Calculated properties

formula, space group, case, functional, result
K2Cr3Cl2F6, P21/c, -, r2SCAN+U, formation energy from the elements -2.57 eV per atom
NaGeTaO5, C2/c, -, r2SCAN meta-GGA, energy above the hull (EAH) 0.0 meV per atom; cohesive energy of the solid 5.89 eV per atom; volumetric mass density 5.77 g cm⁻³; formation enthalpy with spin-orbit coupling -2.501 eV per atom
ZnPtAsO6, "P-31c, no. 163", -, r2SCAN meta-GGA, abs(m_spin) on Pt (SOC) 0.19 μ_B; net μ_spin (SOC) 0.85 μB per formula unit
Ru2Sb3Te, Pm, 121Sb Mössbauer spectrum, r2SCAN meta-GGA, mean isomer shift δ with respect to InSb -0.15 mm/s
Ba9In3N2, "P-3m1, no. 164", -, r2SCAN meta-GGA, mean net atomic charge of Ba from Bader analysis 1.06 e; mean net atomic charge of In from Bader analysis -1.91 e; mean net atomic charge of N from Bader analysis -1.83 e
SrCo2Ga2B, "P4/mmm, no. 123", -, r2SCAN meta-GGA, Sr 4d partial density of states at the Fermi level per eV per Sr atom 0.18; Co 3d partial density of states at the Fermi level per eV per Co atom 0.53; Ga 4s partial density of states at the Fermi level per eV per Ga atom 0.017; Ga 4p partial density of states at the Fermi level per eV per Ga atom 0.22; B 2p partial density of states at the Fermi level per eV per B atom 0.15
FrLuPo2, R-3m, -, HSE06 hybrid DFT, calculated VBM–CBM gap 1.56 eV
Rb2NaAl6F21, "C2, no. 5", -, r2SCAN meta-GGA, average Bader volume per Rb atom 27.1 Å³; average Bader volume per Na atom 8.1 Å³; average Bader volume per Al atom 3.0 Å³; average Bader volume per F atom 14.1 Å³